Calculated properties

An H atom (neighbours Zn at 1.65 Å (which has 3 O), Ga at 1.74 Å (4 O); nearest O at 2.40 and 2.57 Å) at interstitial H (charge -1; as H on metal; nearest metals Zn at 1.7 Å, Ga at 1.7 Å, Zn at 2.3 Å, Zn at 2.7 Å and Ga at 3.1 Å) in amorphous oxide with a metal composition of In:Ga:Zn = 4:1:1 was studied in HSE06 on r²SCAN geometries (remark: such values missed their lab check, which had only other elements; a learned potential made the glass; usually not the lowest form at this charge), where its ²H QCC (C_Q) equals 0.057 MHz and its quadrupolar asymmetry equals 0.66. A Cr dopant on a Ga site in ZnInGaO4 (R3m) (ordered approximant, q = +1 defect with 2 unpaired e⁻, 1E20 defects/cc, free-carrier scattering not included) was studied in PBEsol (partly with r²SCAN force constants) + T-matrix and Boltzmann transport (remark: the same calculation in r2SCAN missed its lab check on dopants that give free carriers; the defect's scattering is probably a little low; leaves out scattering by the defect's spin or reorientation; the real, disordered material conducts heat much less well), where its mean phonon-defect scattering rate at 0.5 THz (force-constant perturbation only) equals 0.0058 ns⁻¹, its mean phonon-defect scattering rate at 1 THz (force-constant perturbation only) equals 0.074 ns⁻¹, its mean phonon-defect scattering rate at 1.5 THz (force-constant perturbation only) equals 0.34 ns⁻¹, its mean phonon-defect scattering rate at 2 THz (force-constant perturbation only) equals 1.4 ns⁻¹, its mean phonon-defect scattering rate at 3 THz (force-constant perturbation only) equals 15 ns⁻¹ and its mean phonon-defect scattering rate at 4 THz (force-constant perturbation only) equals 19 ns⁻¹. Within r²SCAN-D4//ωB97X-D3(BJ), gaseous ZrCl2Br⁻ (singlet, anion of: bromodichlorozirconium) (remark: a ground state's spin is unsure) is found to have a singlet–triplet electronic energy gap (E_T − E_S) of -0.04 eV. SiBr2I2 adsorbed on Si-terminated tetragonal MoSi2(112) was studied in RPBE//rev-vdW-DF2 (remark: the same calculation in rev-vdW-DF2 missed its lab check on binding energies; an adsorbate has partly split), where its ΔG_ads (harmonic approximation, 200 °C, 10 Pa) equals 0.69 eV, its ΔG_ads (harmonic approximation, 300 °C, 10 Pa) equals 0.94 eV and its ΔG_ads (harmonic approximation, 400 °C, 10 Pa) equals 1.19 eV. oxygen interstitial (O_i) in a-In-Ga-Zn-O with In:Ga:Zn = 1:2:1 (defect of charge -1, oxygen–gallium bonds 1.91, 1.91 and 2.05 Å long) was studied in DFT (r2SCAN) (remark: a learned potential made the glass), where its Bader charge on that O atom equals -1.13 e. HCl on C-type (bixbyite) Y2O3(111) after fluorination to 9.3 F per square nanometre (molecular adsorption, coverage 0.52 nm⁻²) was studied in RPBE-D3//r²SCAN+rVV10 (remark: not checked against measurements; one of several forms of this termination; at best metastable, as a reacted form is lower in r2SCAN+rVV10; a bond of the surface opens), where its E_slab+ads − E_slab − E_ads,free equals -0.32 eV. Within LDA on PBEsol geometries, anti-site disordering in Ni2Si (Pnma) (S_LRO = 0.51, versus 1 for the ordered crystal and 0 for random site occupancy) (remark: the lattice partly rebuilt itself on relaxing; a cell changed shape, which a film might not allow) is found to have a density of states at the Fermi level of 0.59 states/(eV atom) and a total energy per atom referenced to the perfect lattice of 0.214 eV atom⁻¹. Pca2₁ ZrO2 with Y on 12.5% and Nb on 12.5% of the cation sites (cell relaxed to zero stress, single Zr24Y4Nb4O64 SQS, lowest-energy polarization inversion path found with no imposed uniformity, 32 f.u.) was studied in r²SCAN+rVV10 (remark: not checked against measurements), where its transition-state energy for polarization switching, relative to the initial polar state equals 13.7 meV per formula unit. Within r²SCAN-D4//ωB97X-D3(BJ), the vapor-phase abstraction reaction of TiBr4 with hydrogen atoms producing TiBr3 and HBr (remark: the same calculation in ωB97M-V missed its lab check on activation energies) is found to have an activation enthalpy at 298 K relative to the separated reactants on the doublet surface of -3.4 kJ mol⁻¹. A Sb dopant on a Sr site in ferroelectric SrBi2Ta2O9 was studied in r²SCAN with HSE06 band edges (remark: a further charge may be stable), where its highest stable charge state equals 3 e and its lowest thermodynamically stable charge state equals 1 e. Within PBE0-D3(BJ)/SMD//B3LYP-D4, Si-N bond breaking by H2O (aqueous, Si3N4 cluster model Si(NH2)2F-NHSiH3) (pure water, 6 explicit water molecules added, via the associative pathway) (remark: this method missed its lab check) is found to have a Gibbs free energy change from the separated reactants to the fourth intermediate (an adduct) at 25 °C of 13.0 kJ mol⁻¹, a relative free energy ΔG of the adduct IM5 at 25 °C (separated reactants taken as zero) of 3.3 kJ mol⁻¹, a free energy of the sixth transition state (Si-N bond breaking) relative to the isolated reactants at 25 °C of 11.3 kJ mol⁻¹ and a free energy of the product complex with respect to the isolated reactants at 25 °C of -50.2 kJ mol⁻¹. Within PBEsol on r²SCAN+rVV10 geometries, a vacuum-separated ZrO2 (-111) slab containing 5 cation layers and constructed from the monoclinic structure (space group P21/c) (double-sided H2O adsorption, 5 per side per 44 Å² cell) (remark: not checked against measurements; some molecules are loosely bound and turn easily; sensitive to the arrangement of H) is found to have an absolute difference in E_vac between the top and bottom surfaces of 0.00 eV.